First-principles data

Crystal, Symmetry, Method, Result, measured
monoclinic MgCr₃O₉, Cc, r²SCAN+U, stiffness coefficient c11 47.1 GPa; stiffness coefficient c12 14.7 GPa; stiffness coefficient c13 5.5 GPa; stiffness coefficient c22 58.4 GPa; stiffness coefficient c23 15.7 GPa; stiffness coefficient c33 41.8 GPa, -
β-silicon nitride, -, DFT-r2SCAN, bulk/shear modulus ratio 1.94; longitudinal elastic wave velocity (v_l) 11.6 km/s; speed of sound (transverse waves) 6.41 km/s; mean sound velocity v_m 7.14 km/s; Debye temperature (Θ_D) 973 K; minimum lattice contribution to the thermal conductivity 2.8 W/mK, "longitudinal speed of sound = 10600 m/s (β, ceramic, sintered, acicular grains in fine-grained matrix); Si3N4 (phase not stated): transverse speed of sound = 6.1 km/s (ceramic, 298 K, hot-pressed), Debye temperature = 1248 K"
tetragonal tricadmium silicate (Cd₃SiO₅), P4/nmm, DFT-r2SCAN, bulk elastic modulus 140 GPa, -
FeTi3S6, R-3, DFT-r2SCAN, occupation n_3d per Fe atom 6.3; centroid of the occupied Fe 3d PDOS (E_F = 0) -3.94 eV; occupation n_3d per Ti atom 2.7; centroid of the occupied Ti 3d PDOS (E_F = 0) -3.40 eV; occupation n_3p per S atom 4.7; centroid of the occupied S 3p PDOS (E_F = 0) -4.07 eV, -
trigonal Zr₃Te₂S₄, P3m1, r²SCAN+rVV10, bulk/shear modulus ratio 1.53; longitudinal elastic wave velocity (v_l) 3.58 km/s; speed of sound (transverse waves) 2.12 km/s; mean sound velocity v_m 2.35 km/s; Debye temperature (Θ_D) 237 K; minimum lattice contribution to the thermal conductivity 0.50 W/mK, -
ZnCrSnS4, Imma, DFT-r2SCAN, average Bader volume of Zn 14.2 Å^3; average Bader volume of Cr 10.1 Å^3; average Bader volume of Sn 16.0 Å^3; average Bader volume of S 24.9 Å^3, -
Sc4Ir2ZnGa, R-3m, DFT-r2SCAN, worst-axis resistivity scaling figure of merit ρ_0 × λ 17.4 ×10⁻¹⁶ Ω m², -
triclinic C₂₀H₂₀CdN₂O₈, P-1, r²SCAN+rVV10, shear modulus of elasticity 8.6 GPa; modulus of elasticity 22.6 GPa; Poisson's coefficient ν 0.32; density ρ 1.88 g/cm3; bulk modulus under hydrostatic loading 18.1 GPa; elastic anisotropy (universal index) 5.3, -